DFT results

decomposition of surface-bound CH$_{3}$C(CH)CHC(CH$_{2}$)CH$_{3}$ to surface-bound CH$_{3}$C(C)CHC(CH$_{2}$)CH$_{3}$ and hydrogen adatom on Ru(0001) by harmonic transition-state theory on optB88-vdW//rev-vdW-DF2 (remark: the same calculation in rev-vdW-DF2 missed its lab check on barriers) -> base-10 logarithm of the forward reaction rate constant in s⁻¹ at 200 °C 11.8, base-10 logarithm of the forward reaction rate constant in s⁻¹ at 300 °C 12.1, base-10 logarithm of the forward reaction rate constant in s⁻¹ at 400 °C 12.3, base-10 logarithm of the per-site reverse rate constant in s⁻¹ at 300 °C and unit coverages 7.8